Calculated properties

r2SCAN predicts that ZnScGaO4 (space group P4122) has a modulus of rigidity (G) of 78 GPa and an elastic modulus of 205 GPa. r2SCAN gives NiO$_{4}$Te (space group P2$_{1}$/c) a modulus of rigidity (G) of 93 GPa and an elastic modulus of 236 GPa.